pristine copper (111) substrate, Sn atom (bonded to 4 O, and to Cu of the surface) of intact adsorbed Sn(OMe)4, at a coverage of 1.14/nm² | r2SCAN+rVV10 (remark: partly dissociated, with a bond stretched by over 18%) | smallest bond length d(Sn–O): 1.98 Å | largest bonded Sn–O distance: 2.33 Å | bond length between adsorbate Sn and surface Cu: 2.45 Å | vertical offset Δz from the highest non-H atom of the pre-adsorption surface: 2.2 Å